Simulation summary

SrNiTeO6 (P312) was studied in r2SCAN+rVV10, where its mean electron effective mass equals 2.25 m_e. ordered Zn$_{0.25}$Hg$_{0.75}$Se (I$\bar{4}$2m) was studied in HSE06, where its computed band gap equals 0.36 eV. aluminum (Fm$\bar{3}$m) was studied in PBEsol (remark: doubtful), where its density of states within about 0.4 eV of the Fermi level equals 0.374 states/eV per atom, its shear modulus (Hill average) equals 30.48 GPa, its Young's modulus (Hill average) equals 81.32 GPa, its elastic constant C11 equals 108.0 GPa, its elastic constant C12 equals 68.45 GPa and its Poisson's ratio (Hill average) equals 0.334. Experiment gives Al (Fm-3m) a shear modulus of 26.5 GPa (298 K), a Young's modulus of 70 GPa (bulk), a C11 of 108 GPa (fcc), a C12 of 61 GPa (fcc, single crystal) and a Poisson's ratio of 0.34 (pure, soft). carbon tetrachloride (I$\bar{4}$2m) was studied in HSE06+D3, where its computed smallest direct gap equals 6.248 eV. Within PBEsol, Ga$_3$BP$_4$ (P$\bar{4}$m2) is found to have a lowest optical phonon at the zone centre (negative if imaginary) of 85.77 cm⁻¹. B$_4$NAs$_3$ (Pmm2) was studied in PET-OMat-S (machine-learned potential), where its lowest optical phonon at the zone centre (negative if imaginary) equals -276.8 cm⁻¹. ordered In$_{0.4}$Al$_{0.6}$N (R$\bar{3}$m) was studied in r2SCAN, where its computed band gap equals 2.91 eV. Within PBEsol, Sr$_3$OS$_2$ (P$\bar{3}$m1) is found to have a computed smallest direct gap of 2.693 eV. Within PBEsol, ordered Sc$_{0.5}$In$_{0.5}$N (I4$_1$/amd) (under biaxial strain of -0.75% in the (001) plane) is found to have an energy relative to the unstrained cell of 1.475 meV/atom and a mean in-plane stress, positive in tension of -2.492 GPa. Within r2SCAN, CoLa (Cmcm) is found to have a lattice constant a of 4.828 Å, a lattice constant b of 8.360 Å, a lattice constant c of 4.611 Å, a density of 7.061 g/cm³, a mean distance to the nearest neighbour of 2.661 Å and a mean distance from La to its 6 nearest neighbours of 3.016 Å. Within PBEsol, RuCrZrTa (P4mm) (remark: without LO-TO splitting) is found to have a highest zone-center phonon frequency of 265 cm-1. Within LDA, Cu2HgSnSeSTe2 (P1) is found to have a density of states within about 0.4 eV of the Fermi level of 0.156 states/eV per atom. Within PET-MAD-S 1.6 (machine-learned potential), TiSiC$_2$ (P3m1) (under uniaxial strain of -1% in the [0001] direction) is found to have an energy relative to the unstrained cell of 0.678 meV/atom and a uniaxial stress, positive in tension of -1.753 GPa. GaSc$_2$YO (P4/mmm) was studied in r2SCAN, where its density of states within about 0.2 eV of the Fermi level equals 0.685 states/eV per atom, its Drude plasma energy (mean over directions) equals 3.818 eV, its Drude plasma energy (in the basal plane) equals 3.759 eV, its Drude plasma energy (along c) equals 3.935 eV, its resistivity times mean free path, ρλ (mean over directions) equals 13.22 10⁻¹⁶ Ω m² and its resistivity times mean free path, ρλ (in the basal plane) equals 13.29 10⁻¹⁶ Ω m². Within PET-OMat-S (machine-learned potential), AuNi$_2$Y$_3$ (P4/mmm) is found to have a bulk modulus of 85 GPa. Within HSE06, wurtzite BeO (P63mc) is found to have a computed smallest direct gap of 9.584 eV. Experiment gives it a band gap of 10.63 eV (wurtzite, 77 K, direct). Within SG4, Hf2Sn (Cmmm) is found to have a formation energy of -0.42 eV/atom. Within PBEsol, IrCdRbBr$_4$Cl$_2$ (C2) (under biaxial strain of +1.2% in the (100) plane) is found to have an energy relative to the unstrained cell of 0.578 meV/atom and a mean in-plane stress, positive in tension of 0.238 GPa. Ga$_2$CdZr (P4/mmm) was studied in MS-PBEl, where its density of states within about 0.2 eV of the Fermi level equals 0.297 states/eV per atom and its mean Fermi velocity equals 7.793 10⁵ m/s. Fe$_2$YLaGe$_2$Si$_4$ (Amm2) (lattice parameters set to LaYRu$_2$Ge$_2$Si$_4$ values) was studied in rev-vdW-DF2, where its density of states within about 0.2 eV of the Fermi level equals 0.469 states/eV per atom. Mn$_2$Ge (P6$_3$/mmc) was studied in r2SCAN (remark: without LO-TO splitting), where its highest zone-center phonon frequency equals 278 cm-1. Within SevenNet-0 (machine-learned potential), InAl3AsSb3 (Cm) (+3% biaxial strain in the (001) plane, other dimensions held) (remark: without LO-TO splitting) is found to have a highest zone-center phonon frequency of 271 cm-1. Sn$_4$PtIr (P4/mmm) (under biaxial strain of +1.6% in the (001) plane) was studied in r2SCAN (remark: without LO-TO splitting), where its highest zone-center phonon frequency equals 193 cm-1. Mg2Hg2SeS3 (Pm) was studied in PBEsol, where its volume equals 24.8 Å³/atom.